Computed values

r2SCAN+rVV10 run on H-terminated InN(0001) apart from the reaction site, reaction NH2* + H* → NH3(g) (recombinative desorption) at two neighbouring top atoms (In-NH2 and In-H), three-quarters of the surface atoms H-terminated, A = 1.30 nm² per cell (remark: not checked against measurements; a structure isn't fully relaxed; its electronic state is in doubt; the surface rearranged as it relaxed) finished: reaction energy (to the adsorbed products, before desorption) = -0.15 eV, desorption energy of the gaseous product = 1.47 eV
RPBE//r2SCAN+rVV10 run on unterminated a-InGaZnO4 slab, etch step *GaCl + *O + HCl(g) → *GaCl-Cl + *O-H (HCl splitting its H-Cl bond; once the site has reacted with 1 HCl), site Ga initially bonded to O (1.82 Å), O (1.85 Å), O (1.87 Å) and Cl (2.14 Å), 1.16 nm² cell (remark: not checked against measurements; one patch of a glass that a learned potential made; other bonds change too) finished: reaction energy (from the separated reactants to the product, at the best site found) = -0.27 eV
RPBE//rev-vdW-DF2 run on elementary step CH3CH2CH2CH2* → CH3CH2CH2CH* + H* at the Al/Ru-terminated (110) surface of RuAl (remark: not checked against measurements) finished: reaction energy (each species adsorbed separately) = -0.28 eV
r2SCAN+rVV10//rev-vdW-DF2 run on dissociation of adsorbed CH3OH into CH2OH* and H* on Ru(10-15) bearing 1.2 2,4-dimethylpentadienyl per nm², 1.69 nm² cell, dmpd: 2,4-dimethylpentadienyl (remark: not checked against measurements) finished: reaction energy (each species adsorbed separately) = -0.36 eV
rev-vdW-DF2//r2SCAN+rVV10 run on otherwise H-covered Ge(001)-2×1, reaction Cl* + H* → HCl(g) (recombinative desorption) at facing atoms of two dimer rows (Ge-Cl and Ge-H), 2.56 nm² cell (remark: not checked against measurements; a state with two lone dangling bonds may have a lower, spin-polarized form) finished: reaction energy (to the separated products) = 2.19 eV
r2SCAN+rVV10 run on bare InP(110), etch step *PH2 + *PH → *P + PH3(g) (PH3 forming from PH2 and a neighbouring PH; once the site has reacted with 3 HBr), 1.47 nm² cell (remark: not checked against measurements; other bonds change too; the initial surface may have a lower form; the reference surface relaxed to a lower form) finished: reaction energy (to the separated products) = 1.76 eV, reaction energy (to the separated products, at the best site found) = 1.02 eV
r2SCAN+rVV10//rev-vdW-DF2 run on decomposition of surface-bound CH3CH2OH to surface-bound CH3CHOH and H on Mo(110) with 8.9 coadsorbed Cl atoms per nm², 1.12 nm² of surface per periodic cell (remark: not checked against measurements; the layer rearranges into a higher form than its reference, and a lower one may exist; an adsorbed state may be short-lived) finished: reaction energy (each species adsorbed separately) = 1.17 eV
HSE06-D3(BJ)//r2SCAN+rVV10 run on β-Si3N4(0001) terminated with 6.0 NH2 and 6.0 NH groups per nm², reaction N-AlCl2* + NH3 + NH3 → N-AlCl(NH2)* + NH3·HCl (co-reactant's ligand exchange; following N-H* + AlCl3 → N-AlCl2* + HCl; the grafted Al is bonded to one N and two NH2 of the surface), cell cross-section 1.50 nm² parallel to the surface (remark: not checked against measurements; other bonds change too) finished: reaction energy (from the separated reactants to the adsorbed products, before desorption) = -0.56 eV
rev-vdW-DF2//r2SCAN+rVV10 run on clean GaAs(001)-c(4×4)β surface, reaction GeH4(g) → GeH3* + H* (dissociative adsorption) at the two atoms of one dimer (bare As and bare As), middle dimer in its block, cell area 1.28 nm² (remark: not checked against measurements; other bonds change too) finished: reaction energy (from the separated reactants to the product) = 0.60 eV
rev-vdW-DF2 on r2SCAN+rVV10 geometries run on SnO2 (amorphous), reaction Sn-O + HBr → Sn-Br + H-O of one molecule with one Sn-O bond, one representative bond, d(Sn–O) = 2.05 Å, forming ∠Sn–O–Sn = 102° and 130°, attacked Sn bound to 6 O, leaving O to 3 Sn (remark: the same calculation in r2SCAN+rVV10 missed its lab check on reaction energies; a learned potential made the glass; other bonds change too; the search is unsure in glasses with a metal; includes a lasting rearrangement of the glass) finished: reaction energy (from the free gas and the empty glass, negative if favourable) = 2.97 eV
RPBE//rev-vdW-DF2 run on the reaction HCOOH* → HCOO* + H* on Ir(111) precovered with 7.8 Cl per nm², 1.03 nm² cell (remark: not checked against measurements; the search may have missed a lower arrangement of the layer) finished: reaction energy (each species adsorbed separately) = 1.09 eV
RPBE//rev-vdW-DF2 run on the reaction CH2CH(CH)O* → CH2CHO* + CH* on Pt(111) (remark: not checked against measurements) finished: reaction energy (each species adsorbed separately) = -1.37 eV
RPBE//rev-vdW-DF2 run on CCHCHCHC* → CHCHCHC* + C* step on the mixed Mo/Si-terminated (110) surface of tetragonal MoSi2 (remark: not checked against measurements) finished: reaction energy (each species adsorbed separately) = 0.25 eV
rev-vdW-DF2 run on reaction RhCp(CO)2* + O* → Rh(cyclo[CCHCHCHCH])(CO)2* + OH* on Rh(100) (remark: this method puts whole depositions too far uphill; an adsorbate's ring lies on the surface, and has nearly left its metal) finished: reaction energy (each species adsorbed separately) = -0.61 eV
ωB97M-V//r2SCAN+rVV10 run on fluorinated α-Al2O3(0001), with 15.3 F per nm², ligand transfer F* + SiCl4 → Cl* + SiFCl3, which hands Cl to a top Al atom (originally bonded to 3 O and 3 F; already with 2 Cl in place of as many F), 1.37 nm² cell (remark: not checked against measurements; a surface atom is also pulled from its site) finished: reaction energy (from the separated reactants to the adsorbed products, before desorption) = 1.22 eV
r2SCAN+rVV10//rev-vdW-DF2 run on the reaction AlCl3* → AlCl2* + Cl* on Al-terminated NiAl(100) (remark: this method puts whole depositions too far uphill) finished: reaction energy (each species adsorbed separately) = 0.01 eV
optB88-vdW//rev-vdW-DF2 run on reaction Al(C2H5)(dmap)* → Al(dmap)* + C2H5* on Al-terminated Ni2Al3(10-11), dmap: 1-dimethylamino-2-propoxide (remark: this method puts whole depositions too far uphill) finished: reaction energy (each species adsorbed separately) = -0.05 eV
r2SCAN+rVV10//rev-vdW-DF2 run on reaction SiH2Cl2* → SiHCl2* + H* on Si-terminated MnP-type RhSi(011) (axes b < a < c) precovered with 4.4 CH2CHCH2 per nm², 1.58 nm² of surface per periodic cell (remark: not checked against measurements; the layer rearranges into a higher form than its reference, and a lower one may exist) finished: reaction energy (each species adsorbed separately) = -0.67 eV
RPBE//rev-vdW-DF2 run on the reaction HCl* → Cl* + H* on Si-terminated tetragonal WSi2(112) precovered with 12.1 F per nm², 1.24 nm² cell (remark: not checked against measurements; the surface itself rearranges; the layer rearranges into a higher form than its reference, and a lower one may exist; the layer has a lower arrangement that the search missed; the search may have missed a lower arrangement of the layer; may include a further rebuilding of the surface) finished: reaction energy (each species adsorbed separately) = -0.57 eV
HSE06-D3(BJ)//r2SCAN+rVV10 run on otherwise H-covered diamond(110), reaction SiH2(g) → SiH2* (addition to dangling bonds; one Si atom bonds to the bare site) at a bare C atom, a neighbouring C bears H, 1.07 nm² cell (remark: not checked against measurements; a structure isn't fully relaxed) finished: reaction energy (from the separated reactants to the product) = -2.47 eV
r2SCAN+rVV10 run on standard-density a-SiO2 network prepared by the bond-switch technique, reaction Si-O + H2 → Si-H + H-O of one molecule with one Si-O bond, site selected as typical, Si–O distance 1.62 Å, first shell of 4 O for the attacked Si and 2 Si for the leaving O, Si–O–Si = 127° (remark: this method missed its lab check on reaction energies; the glass is a bond-switching model) finished: reaction energy (from the free gas and the empty glass, negative if favourable) = 1.71 eV
rev-vdW-DF2 run on AlCl2I* → AlCl2* + I* step on a η2-CuAl(001) slab with Al/Cu termination, Miller indices referred to axes b < c < a (remark: this method puts whole depositions too far uphill) finished: reaction energy (each species adsorbed separately) = -0.01 eV
r2SCAN on r2SCAN+rVV10 geometries run on amorphous SiBCN network in which 8% of the atoms are hydrogen (simulation cell Si28B24N54C8H10), reaction B-N + HBr → B-Br + H-N of one molecule with one B-N bond, one B–N bond (1.45 Å, chosen for a low saddle-point energy), B under attack 3-fold coordinated by N, leaving N shared by 1 H and 2 B at 104° and 118° to the bond (remark: the same calculation in r2SCAN+rVV10 missed its lab check on reaction energies; the glass is a bond-switching model; this glass's gap and easiest reactions may be those of defects; the molecule splits at another bond first; the attacked bond doesn't fully break) finished: reaction energy (from the free gas and the empty glass, negative if favourable) = -1.21 eV
r2SCAN+rVV10 run on fluorinated bixbyite In2O3(111), with 3.4 F per nm², ligand transfer F* + AlCl(CH3)2 → CH3* + AlFCl(CH3), which hands CH3 to a top In atom (originally bonded to 3 O and 3 F; already with 2 CH3 in place of as many F; already 2.7 Å from its original site), 1.78 nm² cell (remark: not checked against measurements; other bonds change too) finished: reaction energy (from the separated reactants to the separated products) = -0.05 eV, reaction energy (from the separated reactants to the adsorbed products, before desorption) = -2.24 eV, desorption energy of the gaseous product = 2.18 eV
RPBE//r2SCAN+rVV10 run on hydroxylated β-Ga2O3(010) with 5.8 terminal and 5.8 bridging OH/nm², reaction O-In(NMe2)2* + H2O → O-In(NMe2)(OH)* + HNMe2 (co-reactant's ligand exchange; following O-H* + In(NMe2)3 → O-In(NMe2)2* + HNMe2; the grafted In is bonded to one O and two OH of the surface), cell cross-section 1.37 nm² parallel to the surface (remark: not checked against measurements; other bonds change too) finished: reaction energy (from the separated reactants to the separated products) = -0.35 eV, desorption energy of the gaseous product = 0.05 eV
RPBE//r2SCAN+rVV10 run on dimerized silicon (100)-(2×1) whose dimers each carry one hydrogen atom and one NH2 group, the latter always on the same side of the row, reaction N-H* + SiH2(NEt2)2 → N-SiH2(NEt2)* + HNEt2 (first ligand exchange), calculated in a cell of 1.18 square nanometers (remark: not checked against measurements; the by-product is still bonded) finished: reaction energy (from the separated reactants to the adsorbed products, before desorption) = 1.41 eV, desorption energy of the gaseous product = -0.77 eV
rev-vdW-DF2 run on SiFI* → SiI* + F* on the Si-terminated Mo5Si3(110) surface (remark: not checked against measurements) finished: reaction energy (each species adsorbed separately) = 0.32 eV
RPBE//rev-vdW-DF2 run on SiH3Cl* → SiH3* + Cl* on the Ni-terminated (100) surface of δ-Ni2Si (b < a < c setting) with 5.7 CO/nm² preadsorbed, 1.05 nm² of surface per periodic cell (remark: not checked against measurements; the layer rearranges into a higher form than its reference, and a lower one may exist; it may split as it lands) finished: reaction energy (each species adsorbed separately) = 0.26 eV
rev-vdW-DF2 on r2SCAN+rVV10 geometries run on La2Hf2O7 (amorphous), reaction La-O + HF → La-F + H-O of one molecule with one La-O bond, for cleavage of one typical La–O bond of length 2.58 Å, La center bound to 9 O, departing O bound to 2 Hf and 2 La, angles at O of 92°, 98° and 140° to the bond (remark: the same calculation in r2SCAN+rVV10 missed its lab check on reaction energies; a learned potential made the glass; other bonds change too; the search is unsure in glasses with a metal; the molecule falls apart with no barrier; the attacked bond doesn't fully break) finished: reaction energy (from the free gas and the empty glass, negative if favourable) = -0.58 eV
optB88-vdW//rev-vdW-DF2 run on surface step Hf(CH3O)* + H* → Hf* + CH3OH* on the Hf/N-terminated HfN(100) surface (remark: this method puts whole depositions too far uphill) finished: reaction energy (each species adsorbed separately) = 2.33 eV
rev-vdW-DF2 run on the reaction SiBrCl2* → SiBrCl* + Cl* on Si-terminated ZrSi2(021) (axes c < a < b) (remark: not checked against measurements) finished: reaction energy (each species adsorbed separately) = -0.70 eV
r2SCAN+rVV10 run on otherwise clean (110)-oriented AlAs surface, reaction AsH2* → AsH* + H* (decomposition of an adsorbed fragment; the group's H moves to a surface As atom that is three or more bonds from its site) at two bonded surface atoms (Al-AsH2 and As-H), cell cross-section 1.36 nm² parallel to the surface (remark: not checked against measurements) finished: reaction energy = 0.94 eV